Computed values

Task: estimate the r2SCAN meta-GGA result for CsZn4P3 (P4/mmm, no. 123) (at 300 K).
Answer: cubic forces at classical thermal displacements percent of harmonic 25, four phonon percent of heat carrying phonons scattering 15 and tunnelling percent of conductivity 7

Task: estimate the r2SCAN meta-GGA result for TiAuAl (F-43m, no. 216) (at 300 K).
Answer: cubic forces at classical thermal displacements percent of harmonic 15, four phonon percent of heat carrying phonons scattering 4 and tunnelling percent of conductivity 1

Q: What does r2SCAN+U give for Sr3Cr2O6 (I4/mmm, no. 139) (at 600 K)?
A: The cubic forces at classical thermal displacements percent of harmonic is 22, the four phonon percent of heat carrying phonons scattering is 17 and the tunnelling percent of conductivity is 16.

Q: What does r2SCAN meta-GGA give for CaZnF4 (I41/a) (at 300 K)?
A: The cubic forces at classical thermal displacements percent of harmonic is 24, the four phonon percent of heat carrying phonons scattering is 20 and the tunnelling percent of conductivity is 28.

Q: What does r2SCAN meta-GGA give for LiCaN (Pnma, no. 62) (at 300 K)?
A: The cubic forces at classical thermal displacements percent of harmonic is 16, the four phonon percent of heat carrying phonons scattering is 3 and the tunnelling percent of conductivity is 5.

Q: What does r2SCAN meta-GGA give for AgPtTeO6 (C2/c, no. 15) (at 300 K)?
A: The cubic forces at classical thermal displacements percent of harmonic is 14, the four phonon percent of heat carrying phonons scattering is 8 and the tunnelling percent of conductivity is 2.

Q: What does r2SCAN meta-GGA give for MgHgS2 (Pmc21) (at 300 K)?
A: The cubic forces at classical thermal displacements percent of harmonic is 26, the four phonon percent of heat carrying phonons scattering is 28 and the tunnelling percent of conductivity is 7.

Task: estimate the r2SCAN+U result for pyrochlore Tl2Mn2O7 (at 600 K).
Answer: cubic forces at classical thermal displacements percent of harmonic 19, four phonon percent of heat carrying phonons scattering 22 and tunnelling percent of conductivity 42

Q: What does r2SCAN meta-GGA give for AlCmO3 (R-3c, no. 167) (at 600 K)?
A: The cubic forces at classical thermal displacements percent of harmonic is 15, the four phonon percent of heat carrying phonons scattering is 26 and the tunnelling percent of conductivity is 22.

Q: What does r2SCAN+rVV10 give for CaZn2Sb2 (P-3m1, no. 164) (at 300 K)?
A: The cubic forces at classical thermal displacements percent of harmonic is 25, the four phonon percent of heat carrying phonons scattering is 18 and the tunnelling percent of conductivity is 5.

Q: What does r2SCAN meta-GGA give for Ga2Ti7O6 (C2/m, no. 12) (at 600 K)?
A: The cubic forces at classical thermal displacements percent of harmonic is 22, the four phonon percent of heat carrying phonons scattering is 8 and the tunnelling percent of conductivity is 7.

Task: estimate the r2SCAN meta-GGA result for Ca2RhNbO6 (P21/c) (at 300 K).
Answer: cubic forces at classical thermal displacements percent of harmonic 15, four phonon percent of heat carrying phonons scattering 7 and tunnelling percent of conductivity 8

Q: What does r2SCAN meta-GGA give for Mg2AlO2(BO3) (Pbam, no. 55) (at 600 K)?
A: The cubic forces at classical thermal displacements percent of harmonic is 17, the four phonon percent of heat carrying phonons scattering is 10 and the tunnelling percent of conductivity is 16.

Task: estimate the r2SCAN+U result for Ba3CoScO6 (R-3c) (at 300 K).
Answer: cubic forces at classical thermal displacements percent of harmonic 14, four phonon percent of heat carrying phonons scattering 4 and tunnelling percent of conductivity 6

Q: What does r2SCAN+rVV10 give for K4Na2SbAs (P-6m2, no. 187) (at 300 K)?
A: The cubic forces at classical thermal displacements percent of harmonic is 23, the four phonon percent of heat carrying phonons scattering is 10 and the tunnelling percent of conductivity is 15.

Q: What does r2SCAN+rVV10 give for ZrGeSeS3 (Cmc2_1, no. 36) (at 600 K)?
A: The cubic forces at classical thermal displacements percent of harmonic is 23, the four phonon percent of heat carrying phonons scattering is 13 and the tunnelling percent of conductivity is 3.